DFT results

vacuum-separated HfO₂ (011) slab containing 8 cation planes and constructed from the non-centrosymmetric orthorhombic structure (space group Pca2_1), c as the polar axis, unpassivated, surface polarity assigned as cleaved by LDA on r2SCAN+rVV10 geometries (remark: not checked against measurements) → ΔE_bulk of the parent phase relative to the m-phase (P21/c) 48.6 meV per cation